Calculated properties

DD-PBE0 on HSE06 geometries gives a P-on-Al substitution in corundum (Al₂O₃) (charge -1, spin 1/2, about C3 symmetry, nucleus: P with 3 O at 1.88 to 1.90 Å, part of the defect and with the most spin) (remark: the isotropic part lacks core polarization) a ³¹P isotropic hyperfine interaction a_iso of -254 MHz and an axial hyperfine parameter b of phosphorus-31 (with A∥ = a + 2b) of 341 MHz. r2SCAN on HSE06 geometries gives a Ga vacancy in zincblende GaP (charge -2, spin 1/2, about C3v symmetry, nucleus: P with 4 Ga at 2.36 to 2.39 Å, 3.83 Å from the atom with the most spin, mean of 3 alike) (remark: the isotropic part lacks core polarization) a ³¹P isotropic hyperfine interaction a_iso of 50.1 MHz and an axial hyperfine parameter b of phosphorus-31 (with A∥ = a + 2b) of 16.5 MHz. r2SCAN on HSE06 geometries gives an In vacancy in cubic InP [F-43m] (charge 0, spin 1/2, about Cs symmetry, nucleus: P with 4 In at 2.55 to 2.59 Å, 2.59 Å from the atom with the most spin) (remark: a lower, rearranged state exists; the state is in doubt; the isotropic part lacks core polarization) a ³¹P isotropic hyperfine interaction a_iso of 155 MHz and an axial hyperfine parameter b of phosphorus-31 (with A∥ = a + 2b) of 17.1 MHz. PBEsol on HSE06 geometries gives H in an interstitial position next to a P-on-Si substitution in sinoite (Si₂N₂O) (charge +1, spin 1/2, about C1 symmetry, nucleus: P with 1 O at 1.55 Å and 3 N at 1.64 Å, part of the defect, 3.09 Å from the atom with the most spin) (remark: this charge is never the stable one; the isotropic part lacks core polarization; in a test radical the isotropic part was over 25% off the all-electron value) a ³¹P isotropic hyperfine interaction a_iso of 0.78 MHz and an axial hyperfine parameter b of phosphorus-31 (with A∥ = a + 2b) of 1.20 MHz.